wurtzite AlAs, -3.6% [0001] uniaxial strain by r²SCAN -> lattice parameter a 4.033 angstrom, lattice parameter c 6.349 angstrom, ρ 3.783 g/cm^3, mean nearest-neighbour distance 2.422 angstrom, minimum first-shell distance around As 2.422 angstrom, maximum first-shell bond length around arsenic 2.447 angstrom; vs measured: unstrained AlAs (zincblende, F-43m): density = 3.76 g/cm³ (calculated from lattice parameter)
Rb$_{3}$NbSeTe$_{3}$ (R3m), (0001) plane strained biaxially by +2.4% by r²SCAN -> lattice parameter a 12.92 angstrom, lattice parameter c 7.225 angstrom, ρ 3.870 g/cm^3, mean nearest-neighbour distance 2.875 angstrom, minimum first-shell distance around Se 2.369 angstrom, maximum first-shell bond length around selenium 2.369 angstrom
Te$_{5}$Se$_{3}$O$_{16}$ (Pm) by r2SCAN+D3(BJ) (remark: doubtful) -> lattice parameter a 8.175 angstrom
InCu$_{3}$O$_{2}$ (indium copper oxide) (P2) by r²SCAN -> lattice parameter a 4.658 angstrom, lattice constant b 4.288 angstrom, lattice parameter c 9.468 angstrom, ρ 6.070 g/cm^3, mean nearest-neighbour distance 1.912 angstrom, angle between the a and c axes of the conventional cell 102.5 degrees
HfO2 (P42/nmc) by r²SCAN -> lattice parameter a 3.577 angstrom, lattice parameter c 5.202 angstrom, ρ 10.50 g/cm^3, mean nearest-neighbour distance 2.059 angstrom, minimum first-shell distance around O 2.059 angstrom, maximum first-shell bond length around oxygen 2.059 angstrom; vs measured: HfO2 (tetragonal, P42/nmc): density = 10.01 g/cm³ (theoretical density)
Ta$_{5}$W$_{3}$ intermetallic (P4/mmm) by r²SCAN -> lattice parameter a 3.243 angstrom, lattice parameter c 13.02 angstrom, ρ 17.67 g/cm^3, mean nearest-neighbour distance 2.780 angstrom
MgNiCuZn intermetallic (F$\bar{4}$3m), at 7.5 gigapascals by r²SCAN -> lattice parameter a 5.808 angstrom, ρ 7.184 g/cm^3, mean nearest-neighbour distance 2.515 angstrom, minimum first-shell distance around Zn 2.515 angstrom, maximum first-shell bond length around zinc 2.515 angstrom, volume change -5.555 %
ordered In$_{0.5}$Al$_{1.5}$O$_{3}$ (R$\bar{3}$) by r²SCAN -> lattice parameter a 5.048 angstrom, lattice parameter c 13.66 angstrom, ρ 4.821 g/cm^3, mean nearest-neighbour distance 1.888 angstrom
TiSi$_{3}$C$_{4}$ (Pmm2) by r²SCAN -> lattice parameter a 3.126 angstrom, lattice constant b 6.321 angstrom, lattice parameter c 4.460 angstrom, ρ 3.395 g/cm^3, mean nearest-neighbour distance 1.904 angstrom, mean Si–neighbor distance (4 nearest neighbors) 1.898 angstrom
KInSe (potassium indium selenide) (Cmcm) by GGA-PBEsol -> lattice parameter a 3.993 angstrom, lattice constant b 17.70 angstrom, lattice parameter c 5.229 angstrom, ρ 4.185 g/cm^3, mean nearest-neighbour distance 2.930 angstrom
GaAl$_{4}$P$_{2}$As$_{3}$ (R3m) by r²SCAN -> lattice parameter a 3.955 angstrom, lattice parameter c 48.47 angstrom, ρ 3.523 g/cm^3, mean nearest-neighbour distance 2.407 angstrom
Al$_{2}$PBi (I$\bar{4}$2d) by HSE -> lattice parameter a 5.909 angstrom, lattice parameter c 11.67 angstrom, ρ 4.792 g/cm^3, mean nearest-neighbour distance 2.478 angstrom, mean Al–neighbor distance (2 nearest neighbors) 2.399 angstrom
YTlSe$_{2}$ (yttrium thallium selenide) (R$\bar{3}$m) by GGA-PBEsol -> lattice parameter a 4.105 angstrom, lattice parameter c 22.84 angstrom, ρ 6.746 g/cm^3, mean nearest-neighbour distance 2.950 angstrom, mean Y–neighbor distance (6 nearest neighbors) 2.851 angstrom; vs measured: a = 4.2, c = 23.26 Å (α-NaFeO2 type); YTlSe2 (monoclinic): density = 6.34 g/cm³ (X-ray)
MgCdZnO$_{3}$ (magnesium cadmium zinc oxide) (P3m1) by r²SCAN -> lattice parameter a 3.317 angstrom, lattice parameter c 8.348 angstrom, ρ 5.220 g/cm^3, mean nearest-neighbour distance 1.997 angstrom, minimum first-shell distance around Cd 2.164 angstrom, maximum first-shell bond length around cadmium 2.203 angstrom
Cd4Zn3S5Te2 (R3m), -1% biaxial strain in the (0001) plane by r²SCAN -> lattice parameter a 4.078 angstrom, lattice parameter c 72.83 angstrom, ρ 5.040 g/cm^3, mean nearest-neighbour distance 2.478 angstrom, minimum first-shell distance around Cd 2.502 angstrom, maximum first-shell bond length around cadmium 2.797 angstrom
Zr2PdAl3 (R-3m), +3% uniaxial strain along [1-100] by r²SCAN -> lattice parameter a 5.460 angstrom, lattice parameter c 12.52 angstrom, ρ 5.803 g/cm^3, mean nearest-neighbour distance 2.746 angstrom, minimum first-shell distance around Al 2.598 angstrom, maximum first-shell bond length around aluminum 2.730 angstrom